Simulation summary

DFT-HSE06 gives ordered SnAs0.8P0.2(001) (I4/mmm) (14.2 Å film) a calculated band gap of 0.00 eV.